BEEF-vdW predicts that the (110) surface of TiRuFeAl (F-43m) (6.3 Å film) (remark: doubtful: it includes the strain energy of another functional's geometry) has a surface formation energy of 2.38 J/m². r2SCAN+rVV10 gives a Mn-for-Zr substitution (Mn_Zr) in monoclinic zirconium oxide (1 in 8) a total magnetization of the cell of 3 μB and a max. atomic spin moment ms of 2.643 μB. r2SCAN+D3(BJ) gives a nanosheet of BiYO2I2 (P4mm, No. 99) (1 layer) (remark: doubtful) an ionization potential of 6.50 eV. r2SCAN gives a (11-20) film of PbTe (about 11 Å thick) a workfunction of 4.37 eV. LDA gives a Sn-for-In substitution (Sn_In) in Bi2Te3-type diindium tritelluride (R-3m, No. 166) (1 in 14) (remark: doubtful: it includes the strain energy of another functional's geometry) a substitution energy E_sub of 0.22 eV. HSE06 gives a Ge-for-Si substitution (Ge_Si) in Cu2MgSiTe4 (I-42m, No. 121) (1 in 4) (remark: doubtful: it includes the strain energy of another functional's geometry) a substitution energy E_sub of 0.08 eV. r2SCAN predicts that a (110)-oriented AlNi2Mg surface (P4/mmm, No. 123) (8.1 Å film) has a DOS within ~0.2 eV of EF of 0.571 states/eV per atom. HSE06 predicts that a (10-10)-oriented CrTaN surface (P31m, No. 157) (8.7 Å film) has a theoretical bandgap energy of 0.00 eV.